NpH2Br8 (C2/m, no. 12) was studied in r2SCAN+rVV10, where its me* equals 5.60 m0.
CsY(CO3)2 (C2/c, no. 15) was studied in r²SCAN, where its me* equals 1.20 m0.
Within r²SCAN, LiP (P21/c) is found to have a me* of 0.53 m0.
Within r2SCAN+rVV10, C10H5F3N4S (P-1, no. 2) is found to have a me* of 4.40 m0.
SrZn2O3 (Immm, no. 71) was studied in r²SCAN, where its me* equals 0.31 m0.
Within r²SCAN, Ba3SrIrO6 (R-3c, no. 167) is found to have a me* of 5.10 m0.
Li2SbBS4 (Pmn21, no. 31) was studied in r²SCAN, where its me* equals 0.47 m0.
Within r²SCAN, Rb3ScO3 (C2/m, no. 12) is found to have a me* of 0.51 m0.
Within r2SCAN+U, NiCr5O9 (P-3) is found to have a me* of 3.70 m0.
Rb2Mg(H2P2O7)2·2H2O (P-1) was studied in r²SCAN, where its me* equals 0.52 m0.
Within r2SCAN+rVV10, K3Ho2ScTe6 (C2/m) is found to have a me* of 0.59 m0.
CdSb6S8I4 (P-1) was studied in r2SCAN+rVV10, where its me* equals 0.33 m0.
Within r²SCAN, CaCu2SiS4 (I-42m, no. 121) is found to have a me* of 0.96 m0.
Within r2SCAN+U, Sr2CeMnO6 (P21/c, no. 14) is found to have a me* of 11.00 m0.
Na3LiPa2Se6 (C2/m) was studied in r2SCAN+rVV10, where its me* equals 8.80 m0.
Within r²SCAN, K3AgPu2O9 (P-3m1, no. 164) is found to have a me* of 4.50 m0.
Ta2O5 (C2/m) was studied in r²SCAN, where its me* equals 0.48 m0.
Within r²SCAN, TlGaTeO6 (P-31c) is found to have a me* of 0.19 m0.
Within r²SCAN, Li2YBiS4 (P2/m, no. 10) is found to have a me* of 0.45 m0.
Within r2SCAN+U, Ba3FeGe5O14 (C2, no. 5) is found to have a me* of 0.42 m0.
Within r2SCAN+rVV10, Cs2TlAg3Cl6 (P4/mmm) is found to have a me* of 0.47 m0.
AgSc5S8 (F-43m) was studied in r²SCAN, where its me* equals 0.78 m0.
Na8Ga2O7 (P21/c, no. 14) was studied in r²SCAN, where its me* equals 0.39 m0.
Within r2SCAN+rVV10, Cs2InSn2Br7 (I4/mmm, no. 139) is found to have a me* of 0.27 m0.